First-principles data

1. trigonal CoZnTe2 (P-3m1, trigonal), (10-10) surface, film 7.3 angstroms in thickness: SevenNet-l3i5 (machine-learned potential) specific surface energy 0.28 J/m2